Calculations on a Ga atom (bonded to 5 O at 1.84 to 2.33 Å) in amorphous InGaZnO4 of low density (5.24 g/cm³) (defect-free, quenched sample 7) with DFT (r2SCAN) (remark: such values missed their lab check; a learned potential made the glass) yield a quadrupole coupling C_Q of ⁷¹Ga of 18.9 MHz and a field-gradient asymmetry η of 0.55.